First-principles data

baddeleyite-type hafnium oxide, barium-vacancy pair (BaHf–VO), charge +1, spin 1/2, on the O site with 3 Hf at a mean 2.08 Å, about C1 symmetry, nucleus: Ba with 8 O at 2.40 to 3.35 Å, part of the defect, 2.42 Å from the atom with the most spin
functional: DD-PBE0 on HSE06 geometries
remark: this charge is never the stable one
C_Q(¹³⁷Ba): -162 MHz
Voronoi atomic spin population ρ: 0.033 electrons